Simulation summary

Crystal & System & Functional & Lowest Mo–O(carboxyl) Wiberg bond index & Largest Wiberg bond index between Mo and a carboxyl O of the ligand & Smallest Wiberg bond order between Mo and an oxo ligand & max WBI(Mo–O$_{oxo}$) \\
\hline
[MoO$_2$(C$_2$HO$_4$)$_2$(C$_2$O$_4$)]2- in aqueous media & distorted octahedral, singlet, ligand bound by 4 carboxyl O, protonated at carboxyl O ×2; ligand, in any protonation state: oxalate & ωB97M-V/SMD//B3LYP-D4 with no outer waters & 0.24 & 0.50 & 1.78 & 1.82 \\